Calculated properties

orthorhombic AlB₃P₄ (Imm2) was studied in r2SCAN+D3(BJ) (remark: doubtful: the gap is so narrow that the bands may be crossed or inverted), where its calculated minimum direct band gap equals 0.473 eV.
marcasite-type RuAs2 (Pnnm) was studied in DFT (LDA), where its calculated minimum direct band gap equals 0.744 eV.